Calculated properties

Ag2CuO(SeO3) [No. 2] | r2SCAN+rVV10 | largest atomic moment: 0.58 μB | magnetisation: 0.00 T | lead of parallel spins over the best other order: -36 meV per magnetic atom